With r²SCAN, we obtain for triclinic W11HfSc7SbO48 [P1, no. 1] a ΔHf of -2.73 eV atom⁻¹.
With HSE, we obtain for Cm3TaO7 [C2221] a calculated bandgap of 4.38 eV.
With r²SCAN, we obtain for tetragonal intermetallic Ni5TlGa2 [I4/mmm, no. 139] a density of 9.64 g/cm3, a decomposition energy (negative if stable) of 150 meV atom⁻¹, an energy of cohesion of 3.99 eV atom⁻¹ and a total DOS at the Fermi energy of 0.48 per eV per atom.
With r²SCAN, we obtain for tetragonal Pb3O4H2 [I-4, no. 82] a splitting between the top two valence bands at the VBM of 0.00 eV.